Computed values

Al (Fm-3m), in compression along [110], other stresses relaxed by r²SCAN → σ_true (compression positive) at compressive strain ε = 12% 29.9 GPa
hexagonal Si3N4 (P6_3/m), β-Si3N4-type structure, in compression along [10-10], other stresses relaxed by r²SCAN → σ_true (compression positive) at compressive strain ε = 0.8% 2.74 GPa, σ_true (compression positive) at compressive strain ε = 2% 6.71 GPa, σ_true (compression positive) at compressive strain ε = 4% 13.1 GPa, σ_true (compression positive) at compressive strain ε = 6% 18.9 GPa, σ_true (compression positive) at compressive strain ε = 8% 24.2 GPa, σ_true (compression positive) at compressive strain ε = 10% 28.8 GPa